tin tungstate (SnWO4) (#109) by r²SCAN+D3(BJ) (remark: doubtful: it includes the strain energy of another functional's geometry) → formation energy -1.83 eV/atom; vs experimental value: SnWO4 (phase not stated): formation enthalpy -1163 kJ/mol (298 K)
Ta4CuPt3Al8 (#71) by PBE → density of states within about 0.4 eV of the Fermi level 0.804 states/eV per atom
sphalerite-type cadmium selenide, (1 1 0)-oriented surface, thickness t = 8.6 Å by PBEsol → surface energy 0.34 J/m2
HgZnSTe (#25), Zn-site Al, sublattice concentration 1/8 by LDA (remark: doubtful: it includes the strain energy of another functional's geometry) → substitution energy 0.13 eV
InAl3As4 (#8), (0 1 0)-oriented surface, thickness t = 4.1 Å by PBE → electron affinity 3.57 eV
ZrSn3S8 (#10) by LDA → mean electron effective mass 0.53 m_e
Ti3CN2 (#164) by PET-OMat-S (machine-learned potential) → formation energy -1.50 eV/atom
SrHfO3 (Pnma), (100) surface, 8.7 Å film by r²SCAN → surface energy 1.46 J/m2
CdMgMoWO8 (#3) by PBE → mean distance from W to its 4 nearest neighbours 1.850 Å, mean distance from Mo to its 4 nearest neighbours 1.853 Å
GeBi2Te4 (#160), 2D sheet, number of layers: 1 by rev-vdW-DF2 (remark: doubtful) → ionization energy 4.81 eV
GeSSe (#156), 2D sheet, 2-layer by r²SCAN+D3(BJ) → mean distance to the nearest neighbour 2.465 Å, height between the outermost atoms 8.887 Å, mean spacing of the layers 6.019 Å
ZrTiSi2O8 (Pm) by PBEsol → mean distance from Ti to its 4 nearest neighbours 1.809 Å, mean distance from Zr to its 4 nearest neighbours 1.952 Å